Calculated properties

crystal & symmetry & system & method & result & experiment \\
\hline
RbNiO$_{2}$ & No. 63 & - & GGA-PBEsol & incompressibility 37 GPa & - \\
GaAlSi₂As₂(10-10) surface & P6₃mc & - & r²SCAN+rVV10 & surface energy per unit area 1.16 J m-2 & - \\
GaAlO$_{3}$ & No. 155 & - & r²SCAN & r2SCAN Boltzmann-transport lattice thermal conductivity κ$_{l}$ along the best-conducting direction at 600 K 7.37 W/m-K & - \\
Y$_{4}$PtS$_{2}$ & No. 63 & - & r²SCAN & ratio of the two largest principal plasma energies (smaller/larger) 0.59; solar absorptance of a flat surface 52 %; −Re(ε)/Im(ε) at a wavelength of 1064 nm 0.16; spectral reflectance at 1064 nm 60 %; difference in reflectivity between polarization directions at a wavelength of 1064 nm 26 points & - \\
Ba$_{3}$IrO$_{6}$ & No. 12 & (11$\bar{1}$) slab & r²SCAN & surface energy per unit area 0.78 J m-2 & - \\
Cs$_{2}$Ge$_{2}$O$_{3}$Se$_{2}$ & No. 215 & - & HSE & E$_{f}$ -1.45 eV per atom & - \\
rock-salt ScSe & Fm-3m & spin-orbit: if heavy & r²SCAN with the coupling to phonons & Sommerfeld constant from r2SCAN with any spin-orbit coupling correction included 6.94 mJ/(mol K²) & - \\
Ba$_{8}$Au$_{4}$AsP$_{3}$ & No. 221 & temperature: 300 & r²SCAN+rVV10 & r2SCAN Boltzmann-transport lattice thermal conductivity κ$_{l}$ along the best-conducting direction at 300 K 1.14 W/m-K; Tr(κ$_{L}$)/3 of the isotopically pure material at 300 K (BTE, r2SCAN functional) 1.14 W/m-K; relative weight of four-phonon processes in the scattering of heat-conducting phonons at 300 K (r2SCAN Boltzmann transport) 13.2 %; phonon mean free path at which the normalized cumulative κ$_{L}$ reaches 0.5 (BTE with r2SCAN, T = 300 K) 5.7 nm; r2SCAN-BTE κ$_{l}$ ∥ a at 300 K 1.14 W/m-K; κ$_{ph}$(300 K) parallel to b from the Peierls–Boltzmann equation at the r²SCAN level 1.14 W/m-K & - \\
CdGeS & No. 31 & start: r²SCAN, carriers: electrons & G0W0 from r²SCAN, with spin-orbit coupling where it matters, at 300 K & n-type DOS effective mass m$_{d}$* at the G₀W₀ level 0.11 m_0 & - \\
HF (hydrogen fluoride) & No. 36 & - & BSE on r²SCAN & linear dichroism at the F 1s absorption edge 3.71 Mb; Bethe-Salpeter exciton binding energy E$_{b}$ of the first F 1s absorption peak 3.4 eV & - \\
CuSnNb3S6 & P63 & - & r²SCAN & volume 19.6 Å³ per atom & - \\
Mg5CdS6 & C2/m & - & HSE & calculated minimum direct band gap 3.08 eV; calculated band gap in the presence of spin-orbit coupling 3.07 eV; theoretical density 3.27 g/cc; formation energy with respect to competing phases 35 meV atom⁻¹ & - \\
ScInS$_{2}$ & No. 166 & - & G0W0 from r²SCAN & G₀W₀ conduction-band complexity factor 3.5; G₀W₀ conduction-band effective mass in the light-mass direction 0.58 m_0; G₀W₀ conduction-band effective mass in the heavy-mass direction 0.79 m_0; assured G₀W₀ conduction-band complexity factor 3.5; assured electron density-of-states effective mass (G0W0) 1.61 m_0 & - \\
CaMnNI & No. 59 & - & r²SCAN & E$_{f}$ -1.10 eV per atom & - \\
WPtP & No. 62 & - & GGA-PBEsol & elastic shear modulus 59 GPa; elastic modulus 163 GPa & - \\
sillenite-type Bi$_{12}$TiO$_{20}$ & - & - & HSE & calculated minimum direct band gap 4.01 eV; theoretical density 8.90 g/cc; formation energy with respect to competing phases 0 meV atom⁻¹ & density = 9.1 g/cm³ (sillenite, single crystal, pycnometry) \\